First-principles data

At the r2SCAN level, neutral V_Cu in Heusler AlCu2Hf (Fm-3m, cubic) (32 atoms per supercell, pure elements as reference) shows a formation energy of 0.7 eV. At the WC level, neutral Rb_i in RbGeSbBr6 (P312, trigonal) (27 atoms per supercell, pure elements as reference) (remark: doubtful: it includes the strain energy of another functional's geometry) shows a formation energy of -1.4 eV. According to PBEsol, neutral V_Se (7-fold site) in Pb2SrCs2Se4 (C2/m, monoclinic) (27 atoms per supercell, pure elements as reference) has a formation energy of 2.4 eV. According to rMS-RPBEl, neutral V_Si (site 5 of 5) in Sn3Si5 (Pm, monoclinic) (32-atom cell, Sn-rich growth conditions) (remark: doubtful: it includes the strain energy of another functional's geometry) has a formation energy of 2.7 eV. According to PBEsol, neutral O_i in Mo5VGe2 (P-4m2, tetragonal) (32 atoms per supercell, pure elements as reference) has a formation energy of 0.8 eV. At the PET-MAD-S 1.6 (machine-learned potential) level, neutral Ta_Mo (next to 8 Mo) in Mo3Ta (P4/mmm, tetragonal) (32-atom cell, Ta-rich growth conditions) shows a formation energy of -0.6 eV. At the LDA level, a neutral Se interstitial in Sb4SSeTe4 (R3m) (40-atom cell, from the pure elements) shows a formation energy of 2.2 eV. At the BEEF-vdW level, a neutral Cu-on-Sc antisite in CaScCu2Ge2 (P-3m1) (24-atom cell, from the pure elements) (remark: doubtful: it includes the strain energy of another functional's geometry) shows a formation energy of 2.4 eV. At the r2SCAN+D3(BJ)-ATM level, neutral V_O (site 3 of 4) in KB2TaO6 (Pmn21, orthorhombic) (40 atoms per supercell, pure elements as reference) shows a formation energy of 6.0 eV. According to r2SCAN, neutral V_Al in AlTa3B8 (P6/mmm, hexagonal) (48 atoms per supercell, pure elements as reference) (remark: doubtful) has a formation energy of -0.4 eV. At the PET-OMAD-S (machine-learned potential) level, neutral V_Si (4-fold site) in NiPtTi2Si2 (R3m, rhombohedral) (24 atoms per supercell, pure elements as reference) shows a formation energy of 4.0 eV. At the TM level, neutral Ca_Pt (next to 6 Ca and 3 Ge) in PtCaGe (P31m, trigonal) (27 atoms per supercell, pure elements as reference) (remark: doubtful: it includes the strain energy of another functional's geometry) shows a formation energy of 2.8 eV. According to PET-OMat-S (machine-learned potential), neutral V_Mg in ZrMgNa2Se4 (P2/m, monoclinic) (32 atoms per supercell, pure elements as reference) has a formation energy of 4.3 eV. At the r2SCAN level, neutral Li_i in AlIn7P8 (Fmm2, orthorhombic) (32 atoms per supercell, pure elements as reference) (remark: doubtful) shows a formation energy of 0.2 eV. At the PBEsol level, neutral V_Rh (site 1 of 3) in Rh9Y2Ca (C2/m, monoclinic) (36 atoms per supercell, pure elements as reference) shows a formation energy of 2.0 eV. According to rVV10, neutral Te_Ge (site 2 of 3) in Ge3Sb2Se2Te4 (Cm, monoclinic) (33 atoms per supercell, pure elements as reference) (remark: doubtful: it relaxed to a cell whose proportions differ from the given one's by over 8%) has a formation energy of 0.9 eV. At the MACE-MPA-0 (machine-learned potential) level, neutral Ge_P in BeGePAs (I212121, orthorhombic) (64 atoms per supercell, pure elements as reference) shows a formation energy of 1.0 eV. At the PBEsol level, neutral Rh_In in InRh2P (Pmmn, orthorhombic) (32 atoms per supercell, pure elements as reference) shows a formation energy of 2.4 eV. At the BEEF-vdW level, neutral Au_i in In3AuBa (I4mm, tetragonal) (25 atoms per supercell, pure elements as reference) (remark: doubtful: it includes the strain energy of another functional's geometry) shows a formation energy of 1.0 eV. According to PBEsol, a neutral Mg vacancy in MgAgSn (I4/mmm) (30-atom cell, from the pure elements) (remark: doubtful) has a formation energy of 1.0 eV. At the SevenNet-0 (machine-learned potential) level, neutral V_Se in a sheet of Mg2SeI2 (35 atoms per supercell, pure elements as reference) shows a formation energy of 2.1 eV. At the r2SCAN+D3(BJ) level, neutral Te_In in InCuTe2 (R3m, rhombohedral) (28 atoms per supercell, pure elements as reference) (remark: doubtful: it includes the strain energy of another functional's geometry) shows a formation energy of 1.8 eV. According to PBEsol, neutral V_Ga (next to 1 Ga and 2 Si) in Ga4Ba3Si2 (C2/m, monoclinic) (27 atoms per supercell, pure elements as reference) has a formation energy of 1.8 eV. According to MACE-MPA-0 (machine-learned potential), neutral V_Ir in In9Ir2Sr (P6/mmm, hexagonal) (36 atoms per supercell, pure elements as reference) has a formation energy of 0.8 eV. At the optB86b-vdW level, neutral V_Br (site 2 of 2) in Pb2NaCsBr6 (R3, rhombohedral) (30 atoms per supercell, pure elements as reference) (remark: doubtful: it includes the strain energy of another functional's geometry) shows a formation energy of 3.3 eV. According to r2SCAN+SOC, neutral N_i in Hf5TiC5N (P2/m, monoclinic) (24 atoms per supercell, pure elements as reference) (remark: doubtful: it includes the strain energy of another functional's geometry) has a formation energy of 3.1 eV. At the WC level, a neutral P vacancy (site 2 of 3) in Ga3Al3P5As (P2) (24-atom cell, from the pure elements) shows a formation energy of 3.5 eV. According to r2SCAN+rVV10, neutral V_Pb (site 1 of 2) in Ti3Pb2SrO9 (Pm, monoclinic) (30 atoms per supercell, pure elements as reference) has a formation energy of 4.7 eV. At the HSE06 level, neutral V_N (next to 4 Mo and 2 Nb) in MoNbN2 (Pmma, orthorhombic) (32 atoms per supercell, pure elements as reference) (remark: doubtful: it includes the strain energy of another functional's geometry) shows a formation energy of 2.3 eV. At the r2SCAN level, a neutral Mo vacancy in TiMoNi2Al4 (Pmm2) (32-atom cell, from the pure elements) shows a formation energy of 1.4 eV. At the HSE06 level, neutral V_Sc in HfScN (P3m1, trigonal) (27 atoms per supercell, pure elements as reference) (remark: doubtful: it includes the strain energy of another functional's geometry) shows a formation energy of 3.4 eV. According to optPBE-vdW, neutral V_Ca in AuCaAs (P31m, trigonal) (27 atoms per supercell, pure elements as reference) (remark: doubtful: it includes the strain energy of another functional's geometry) has a formation energy of 3.2 eV.